CrPt4CoP (space group P4/mmm) was studied in HSE (remark: doubtful), where its formation energy equals -0.5 eV/atom.
ScAlO3 (scandium aluminate) (space group P21/m) was studied in HSE, where its formation energy equals -3.4 eV/atom.
V2Se3SH2 (space group R3m) was studied in RPA@r2SCAN, where its formation energy equals -0.6 eV/atom.
Within MACE-MPA-0 (machine-learned potential), Sr2PtAl (space group R3m) is found to have a formation energy of -0.7 eV/atom.
ZnAl2B6 (space group P6/mmm) (P6/mmm-type order, 42% pairs of dissimilar atoms) was studied in r²SCAN, where its formation energy equals 0.0 eV/atom.
Within LDA, PdSi4 (space group Ccce) (remark: doubtful: it includes the strain energy of another functional's geometry) is found to have a formation energy of -0.1 eV/atom.
SrY2S3 (space group P-3m1) (input structure: variant 1 in space group P-3m1) was studied in r²SCAN, where its formation energy equals -2.3 eV/atom.
Within vdW-DF2, KTlHg2Sb2 (space group P-3m1) is found to have a formation energy of -0.1 eV/atom.
Within r2SCAN+D3(BJ)-ATM, YRu (space group R-3m) is found to have a formation energy of 0.1 eV/atom.
Within r²SCAN, AgCu3Sn3 (space group I4mm) (remark: doubtful: it includes the strain energy of another functional's geometry) is found to have a formation energy of 0.2 eV/atom.
KAuSe2O8 (space group P-1) was studied in MACE-MPA-0 (machine-learned potential), where its formation energy equals -0.9 eV/atom.
Within GGA-PBEsol, CdHgTiSe4 (space group I-4) is found to have a formation energy of -0.6 eV/atom.
Within GGA-PBEsol, BaPb2Hf3O9 (space group Cmmm) is found to have a formation energy of -2.9 eV/atom.
C16H48Ge4Al2P2 (space group P-1) was studied in SOGGA (remark: doubtful: it includes the strain energy of another functional's geometry), where its formation energy equals -0.2 eV/atom.
Ru4AgPt3Al8 (space group I4/mmm) was studied in HSE (remark: doubtful: it includes the strain energy of another functional's geometry), where its formation energy equals -1.0 eV/atom.
Sr2B2SiO7 (space group P-421m) was studied in GGA-PBEsol, where its formation energy equals -2.9 eV/atom.
LaGeTeO6 (space group P312) was studied in r2SCAN+rVV10 (remark: doubtful: it includes the strain energy of another functional's geometry), where its formation energy equals -2.1 eV/atom.
Within GGA-PBEsol, GeNb2C2Sn (space group I-4m2) is found to have a formation energy of 0.7 eV/atom.
Within r2SCAN+D3(BJ), CH3BCl5NSi (space group P21/m) is found to have a formation energy of -0.9 eV/atom.
Within rMS-RPBEl, FeCoNi4Zn2C2 (space group I4/mmm) is found to have a formation energy of 0.0 eV/atom.
Within optPBE-vdW, Mn3FeHg2Al2 (space group Fmmm) is found to have a formation energy of 0.2 eV/atom.
VCu5 (space group Cmmm) was studied in MACE-MPA-0 (machine-learned potential), where its formation energy equals 0.1 eV/atom.
Within GGA-PBEsol, Sc2InSe (space group R-3m) is found to have a formation energy of -1.0 eV/atom.
Within MACE-MPA-0 (machine-learned potential), Y2InGa2P5 (space group I4mm) is found to have a formation energy of -0.6 eV/atom.
Within HSE, In2BiSe (space group R-3m) is found to have a formation energy of -0.2 eV/atom.
Within r²SCAN, PtCuAl2 (space group Cmme) is found to have a formation energy of -0.7 eV/atom.
BAl3AsSb3 (space group P3m1) was studied in r²SCAN, where its formation energy equals 0.1 eV/atom.
CuPdSn6 (space group R-3) was studied in GGA-PBEsol, where its formation energy equals -0.1 eV/atom.
Within mBEEF, Sn3SeTe2 (space group I4/mmm) is found to have a formation energy of -0.2 eV/atom.
Within GGA-PBEsol, SnAs2Se2Te2 (space group I-4m2) is found to have a formation energy of 0.0 eV/atom.
Cr2TaMoC4 (space group Pmm2) was studied in GGA-PBEsol, where its formation energy equals -0.1 eV/atom.
Within r2SCAN+rVV10, ZrNiSi3 (space group Cmmm) is found to have a formation energy of -0.6 eV/atom.